Computed values

Formula	Space group	Case	Functional	Cleavage energy [J m-2]
InSbTe3	R3m	isolated sheet, 2-layer-thick film	PBE+D3(BJ)	0.48